Simulation summary

According to PBEsol, PtNiAgCu5 (Pmm2) (+1.5% uniaxial strain along [001]) has a distance from silver to the furthest atom in its first coordination sphere of 2.757 Å and a strain averaged over the two transverse directions of -0.622 %.